Simulation summary

formula  symmetry  method  average volume per atom [Å³/atom]
Ta6Nb3Zn  P2_1/m  r2SCAN  17.6
Pt3Au2Ga8  Cmmm  r2SCAN  17.4
RbAcGeSe4  P2_1/m  r2SCAN+rVV10  31.4
Ba2PtAu3Ga4  P-4m2  r2SCAN  22.4